When Sc$_{2}$Se [No. 62] is calculated with r2SCAN, the plasma frequency is 1.94 eV, the root-mean-square Fermi velocity is 1.88 ×10⁵ m/s, the resistivity–mean free path product (ρλ) is 26.8 ×10⁻¹⁶ Ω m², the ω$_{p}$,min is 1.80 eV, the largest intraband plasma frequency is 2.15 eV and the ρ × λ (best axis) is 22.7 ×10⁻¹⁶ Ω m².
When Ca$_{2}$Zn$_{3}$Ga$_{4}$Sn [No. 115] is calculated with r2SCAN (remark: metallic, and in good metals electrons carry most of the heat), the bulk-to-shear modulus ratio is 1.67, the longitudinal sound velocity is 4.44 km s⁻¹, the sound velocity v$_{T}$ (shear mode) is 2.56 km s⁻¹, the average sound speed v$_{avg}$ is 2.84 km s⁻¹, the Debye temperature is 312 K and the glass limit of κ$_{lat}$ is 0.72 W/mK.
We ran r2SCAN on HfTiIrPd [No. 216] and found that its nearest-neighbour bond length d(Hf–Ir) is 2.78 Å, its nearest-neighbour bond length d(Hf–Pd) is 2.78 Å and its nearest-neighbour bond length d(Ti–Ir) is 2.78 Å.
When RbTlHgTe$_{2}$ [No. 13] is calculated with r²SCAN+rVV10, the formation energy per atom is -0.54 eV atom⁻¹.